Calculated properties

An O atom (bonded to 2 Zn at 1.94 to 2.00 Å and 2 In at 2.21 to 2.25 Å; 1.4 Å into the amorphous InGaZn4O7 from the interface) in a stack of a-Al₂O₃ on a-InGaZn₄O₇ was studied in HSE06 (remark: one small model of the interface), where its ground-state intrinsic atomic orbital charge q_IAO of O equals -1.11 e.
Within HSE06, an O atom (bonded to 2 Si at 1.61 Å with an angle of 142°; 4.1 Å from the defect's centre; 3.6 Å into the amorphous SiO2 from the interface) at a Si dangling bond (backed by three O) (charge 0; spin moment 1 μB; 4.3 Å into the amorphous SiO2 from the interface) in a stack of SiO₂-on-silicon system with (110) substrate orientation (remark: one small model of the interface) is found to have a ground-state intrinsic atomic orbital charge q_IAO of O of -0.91 e.
An O atom (bonded to 3 Ga at 1.82 to 1.90 Å; 1.1 Å into the β-Ga2O3 from the interface) in a stack of non-crystalline Al₂O₃ on the (-201) plane of beta-phase Ga₂O₃ was studied in HSE06 (remark: one small model of the interface; the glass has partly ordered), where its ground-state intrinsic atomic orbital charge q_IAO of O equals -0.75 e.
An O atom (bonded to 4 Hf at 2.09 to 2.51 Å; 1.9 Å into the amorphous HfO2 from the interface) in a stack of a-HfO₂ on a-In₃GaZn₂O₈ was studied in HSE06 (remark: one small model of the interface), where its ground-state intrinsic atomic orbital charge q_IAO of O equals -0.80 e.
An O atom (bonded to 3 Al at 1.78 to 1.92 Å; 2.0 Å into the amorphous Al2O3 from the interface) in a stack of amorphous-Al₂O₃/bixbyite-In₂O₃(001) stack was studied in HSE06 (remark: one small model of the interface), where its ground-state intrinsic atomic orbital charge q_IAO of O equals -0.89 e.
An O atom (bonded to 2 Si at 1.63 to 1.66 Å with an angle of 121°; 1.0 Å into the amorphous Si3N4 from the interface) in a stack of SiO2 on Si3N4 was studied in HSE06 (remark: one small model of the interface), where its ground-state intrinsic atomic orbital charge q_IAO of O equals -0.90 e.
Within HSE06, an O atom (bonded to 1 H at 0.97 Å, 1 Al at 1.94 Å, 1 Cu at 2.09 Å and 1 Ga at 2.10 Å; bonded to the added H and Cu; 0.7 Å into the amorphous InGaZnO4 from the interface) at Cu on Ga's site with added H (charge 0; spin moment 1 μB; 1.6 Å into the amorphous InGaZnO4 from the interface) in a stack of a-Al₂O₃ on a-InGaZnO₄ (remark: one small model of the interface) is found to have a ground-state intrinsic atomic orbital charge q_IAO of O of -0.82 e.
An O atom (bonded to 2 Si at 1.61 to 1.63 Å with an angle of 156°; 5.4 Å into the amorphous SiO2 from the interface) in a stack of N-incorporated SiO₂ on 4H-SiC(11-20) was studied in HSE06 (remark: one small model of the interface), where its ground-state intrinsic atomic orbital charge q_IAO of O equals -0.92 e.
Within HSE06, an O atom (bonded to 1 Si at 1.62 Å and 3 La at 2.52 to 2.87 Å; 0.3 Å into the amorphous La2O3 from the interface) in a stack of amorphous La2O3 on amorphous SiO2 (remark: one small model of the interface) is found to have a ground-state intrinsic atomic orbital charge q_IAO of O of -0.88 e.
Within HSE06, an O atom (bonded to 2 Si at 1.62 to 1.66 Å with an angle of 121°; 3.3 Å from the defect's centre; 1.8 Å into the Si from the interface) at a Si dangling bond (backed by three Si, a model of the Pb1 centre) (charge +1; 1.4 Å into the Si from the interface) in a stack of Si4O5N2 on Si(001) (remark: one small model of the interface) is found to have a ground-state intrinsic atomic orbital charge q_IAO of O of -0.91 e.
An O atom (bonded to 2 Al at 1.87 to 1.89 Å and 2 Hf at 2.19 Å; 0.3 Å into the amorphous HfO2 from the interface) in a stack of amorphous HfO2 on amorphous Al2O3 was studied in HSE06 (remark: one small model of the interface), where its ground-state intrinsic atomic orbital charge q_IAO of O equals -0.84 e.
An O atom (bonded to 1 H at 0.97 Å and 2 Hf at 2.12 to 2.15 Å; bonded to the added H; 0.6 Å into the monoclinic HfO2 from the interface) at an O vacancy with added 2 H (charge +2; 0.9 Å into the monoclinic HfO2 from the interface) in a stack of monoclinic HfO2(001) on amorphous SiO2 was studied in HSE06 (remark: one small model of the interface), where its ground-state intrinsic atomic orbital charge q_IAO of O equals -0.75 e.
Within HSE06, an O atom (bonded to 1 Zn at 1.93 Å and 2 In at 2.02 to 2.10 Å; 6.3 Å into the amorphous In3GaZn2O8 from the interface) in a stack of a-Al₂O₃ on a-In₃GaZn₂O₈ (remark: one small model of the interface) is found to have a ground-state intrinsic atomic orbital charge q_IAO of O of -0.98 e.
An O atom (bonded to 1 Si at 1.62 Å and 2 Hf at 2.18 to 2.31 Å; 0.1 Å into the amorphous SiO2 from the SiO2/HfO2 interface nearest the channel's lower face) in a stack of HfO2/SiO2 on Si(001) (model 2) was studied in HSE06 (remark: one small model of the interface), where its ground-state intrinsic atomic orbital charge q_IAO of O equals -0.88 e.
An O atom (bonded to 2 Ga at 1.86 to 1.89 Å, 1 Hf at 2.26 Å and 1 In at 2.34 Å; 3.3 Å from the defect's centre; 2.0 Å into the amorphous InGaZnO4 from the interface) at interstitial H (charge +1; 0.4 Å into the amorphous HfO2 from the interface) in a stack of a-HfO₂ on a-InGaZnO₄ was studied in HSE06 (remark: one small model of the interface; includes a wider rearrangement of the stack), where its ground-state intrinsic atomic orbital charge q_IAO of O equals -0.76 e.
An O atom (bonded to 1 H at 0.96 Å and 1 Al at 1.76 Å with an angle of 114°; 1.1 Å into the amorphous Al2O3 from the interface) in a stack of amorphous Al2O3 on monolayer WSe2 was studied in HSE06 on HSE06+D3(BJ) geometries (remark: one small model of the interface), where its ground-state intrinsic atomic orbital charge q_IAO of O equals -0.87 e.